DFT results

Li₂SiSe₃ (#9), on the lattice of Li2SiS3 by DFT-r2SCAN -> lowest optical phonon at the zone centre (negative if imaginary) 51.90 cm⁻¹, mean electronic relative permittivity 5.134, long-wavelength refractive index (mean over directions) 2.266
Hf2ZrTi3N6 (C2/m), +1.6% uniaxial strain along [100] by DFT-PBEsol -> lowest optical phonon at the zone centre (negative if imaginary) 91.70 cm⁻¹
CsRbCa2AsSb (P4mm) by DFT-PBEsol -> lowest optical phonon at the zone centre (negative if imaginary) 40.55 cm⁻¹, mean electronic relative permittivity 6.257, long-wavelength refractive index (mean over directions) 2.501, birefringence (extraordinary less ordinary index) -0.082
SiCl₄ (#217) by rev-vdW-DF2 -> lowest optical phonon at the zone centre (negative if imaginary) 39.42 cm⁻¹
La₃YBi₄ (#65) by MACE-MPA-0 (machine-learned potential) -> lowest optical phonon at the zone centre (negative if imaginary) 48.26 cm⁻¹
Zr₂HgI₂Br₂ (#12) by DFT (LDA) (remark: doubtful: it relaxed to a cell whose proportions differ from the given one's by over 8%) -> lowest optical phonon at the zone centre (negative if imaginary) 10.21 cm⁻¹
Ca₂Zn₅O₇ (#160) by PET-MAD-S 1.6 (machine-learned potential) -> lowest optical phonon at the zone centre (negative if imaginary) -32.08 cm⁻¹
MgLa₂ZrO₆ (#148), on the lattice of MgLa2TiO6 by DFT-PBEsol -> lowest optical phonon at the zone centre (negative if imaginary) -72.36 cm⁻¹
MgLiVO₄ (#63) by vdW-DF2 -> lowest optical phonon at the zone centre (negative if imaginary) 117.4 cm⁻¹
MgAu₂Al (#123) by DFT-PBEsol -> lowest optical phonon at the zone centre (negative if imaginary) 53.97 cm⁻¹, resistivity from phonons at 300 K (in the basal plane) 8.867 μΩ cm, resistivity from phonons at 300 K (along c) 11.26 μΩ cm, electron-phonon coupling constant λ 0.515, electrons' mean free path at 300 K 11.83 nm
PtAg3 (Pm-3m), +1% uniaxial strain along [001] by EAM (force field) -> lowest optical phonon at the zone centre (negative if imaginary) 98.94 cm⁻¹
RbPtO₆Cl (#149) by DFT-PBEsol -> lowest optical phonon at the zone centre (negative if imaginary) 65.35 cm⁻¹, mean electronic relative permittivity 4.984, long-wavelength refractive index (mean over directions) 2.232, birefringence (extraordinary less ordinary index) -0.849
BaMoF6 (R-3m) by MACE-MPA-0 (machine-learned potential) -> lowest optical phonon at the zone centre (negative if imaginary) 39.14 cm⁻¹
Cs3O4F (I4/mmm), on the lattice of Rb3O4F by DFT-r2SCAN -> lowest optical phonon at the zone centre (negative if imaginary) 18.65 cm⁻¹
ZnHg₅S₂Te₄ (#156) by MACE-MPA-0 (machine-learned potential) -> lowest optical phonon at the zone centre (negative if imaginary) 16.87 cm⁻¹
CsPt₂Se₃ (#166) by DFT-PBEsol -> lowest optical phonon at the zone centre (negative if imaginary) 34.38 cm⁻¹, mean lattice thermal conductivity at 300 K 1.713 W/(m K), lattice thermal conductivity across the c axis at 300 K 2.401 W/(m K), lattice thermal conductivity along the c axis at 300 K 0.337 W/(m K), mean lattice thermal conductivity at 300 K with a single isotope of each element 1.778 W/(m K)
In₃PBi₂ (#156) by PET-MAD-S 1.6 (machine-learned potential) (remark: metallic, and in good metals electrons carry most of the heat; the lattice part leaves out scattering by electrons, so may be too high) -> lowest optical phonon at the zone centre (negative if imaginary) 25.74 cm⁻¹, mean lattice thermal conductivity at 300 K 3.796 W/(m K), lattice thermal conductivity across the c axis at 300 K 4.012 W/(m K), lattice thermal conductivity along the c axis at 300 K 3.366 W/(m K), mean lattice thermal conductivity at 300 K with a single isotope of each element 3.798 W/(m K)
Mn₄ZnSSeTe₃ (#8) by MACE-MPA-0 (machine-learned potential) (remark: not the ground state) -> lowest optical phonon at the zone centre (negative if imaginary) 45.92 cm⁻¹
B3 BeTe, -2.25% uniaxial strain along [110] by DFT-HSE06 -> lowest optical phonon at the zone centre (negative if imaginary) 476.2 cm⁻¹
Sr₂CuInO₃S (#129) by MACE-MPA-0 (machine-learned potential) -> lowest optical phonon at the zone centre (negative if imaginary) -69.97 cm⁻¹
BaYS2F (P4/mmm) by PET-MAD-S 1.6+D3(BJ) (machine-learned potential) -> lowest optical phonon at the zone centre (negative if imaginary) 42.97 cm⁻¹
Cu₃PSe₄ (#215) by DFT-PBEsol -> lowest optical phonon at the zone centre (negative if imaginary) 58.15 cm⁻¹
Cd2ZnS2Te (Imm2) by PET-OMAD-S (machine-learned potential) -> lowest optical phonon at the zone centre (negative if imaginary) 43.17 cm⁻¹, mean lattice thermal conductivity at 300 K 6.037 W/(m K), mean lattice thermal conductivity at 300 K with a single isotope of each element 6.231 W/(m K)
ordered AlP₀.₅As₀.₅ (#12) by DFT-PBEsol -> lowest optical phonon at the zone centre (negative if imaginary) 59.14 cm⁻¹, mean lattice thermal conductivity at 300 K 25.14 W/(m K), mean lattice thermal conductivity at 300 K with a single isotope of each element 25.14 W/(m K)